First-principles data

Q: What does optB88-vdW//rev-vdW-DF2 give for dissociation of adsorbed SiI3CH3 into adsorbed CH3 and SiI3 on the (110) surface of tetragonal MoSi2, Mo/Si-terminated (remark: the same calculation in rev-vdW-DF2 missed its lab check; a much lower path may exist)?
A: The energy barrier for the surface reaction from the adsorbed initial state is 1.86 eV and the ETS − E(gas-phase reactant) is -1.08 eV.

Task: estimate the r2SCAN ΔSCF on HSE06 geometries result for an As atom (bonded to 1 Ga at 2.47 Å, 1 As at 2.50 Å and 1 In at 2.65 Å; 5.1 Å from the defect's centre; 0.9 Å into the In0.5Ga0.5As from the interface) at a regular As-As bond with added F (charge -1; 0.2 Å into the In0.5Ga0.5As from the interface) in a stack of As-terminated In0.5Ga0.5As(001)/Al2O3 heterostructure (remark: atoms' shifts narrowly missed their lab check; one small model of the interface; the alloy is an ordered stand-in; the passivant doesn't stay bonded at the defect).
Answer: shift in the arsenic 3d core-electron binding energy from its mean inside the pristine In0.5Ga0.5As 0.14 eV